DFT results

Formula, System, Method, Remark, Equilibrium charge state for E_F = E_VBM of 4H-SiC [e], Equilibrium charge state at E_F = E_C in 4H-SiC [e]
interstitial H near the interface of SiO2 on 4H-SiC(1-100), "5.6 Å into the 4H-SiC from interface 2, bonded to 1 C at charge +1, bonded to 4 Si at charge -1", r2SCAN, one site in one model; shallow levels aren't counted, 1, -1